MnFe2Ni in P4mm | PBEsol (remark: doubtful) | N(E) within ~0.4 eV of EF: 1.240 states/eV per atom | electron spin polarization in an energy window around EF: 17.32 % | largest single-site spin moment (m_max): 1.945 μ_B